First-principles data

1. (10-10)-oriented hexagonal cadmium selenide surface, 15.2 Å film: r2SCAN (remark: doubtful: it includes the strain energy of another functional's geometry) surface energy γ 0.32 J m-2
2. (010)-oriented MgCd3O4 surface (#8), 5.3 Å film: LDA (remark: doubtful: it includes the strain energy of another functional's geometry) surface energy γ 1.08 J m-2
3. CaSb2 (calcium diantimonide) (#63), (100) facet, 4.6 Å film: r2SCAN (remark: doubtful: it includes the strain energy of another functional's geometry) surface energy γ 0.55 J m-2
4. (11-20)-oriented Ge5Si2C3 surface (#160), 6.9 Å film: r2SCAN (remark: doubtful: it includes the strain energy of another functional's geometry) surface energy γ 0.81 J m-2
5. (100)-oriented PbCaH4 surface (#31), 5.4 Å film: PBE (remark: doubtful: it includes the strain energy of another functional's geometry) surface energy γ 0.37 J m-2
6. (100)-oriented rutile vanadium dioxide surface (#136), 11.3 Å film: PET-OMAD-S (machine-learned potential) surface energy γ 0.72 J m-2
7. (11-20)-oriented In2Al3P2As3 surface (#160), 8.1 Å film: PBEsol surface energy γ 0.69 J m-2
8. Cd5S4Se (R3m), (11-20) surface, 6.2 Å film: PET-OMAD-S (machine-learned potential) surface energy γ 0.43 J m-2
9. (010)-oriented SnSiO4 surface (#65), 12.9 Å film: LDA (remark: doubtful: it includes the strain energy of another functional's geometry) surface energy γ 1.50 J m-2
10. (11-20)-oriented PtCuAl4 surface (#166), 6.2 Å film: PET-MAD-S 1.6 (machine-learned potential) surface energy γ 1.46 J m-2
11. CSi3 (R3m), (11-20) surface, 6.8 Å film: PBE (remark: doubtful: it includes the strain energy of another functional's geometry) surface energy γ 0.90 J m-2
12. Ni3Sb (Pmmn), (100) surface, 8.6 Å film: LDA (VWN) (remark: doubtful: it includes the strain energy of another functional's geometry) surface energy γ 1.66 J m-2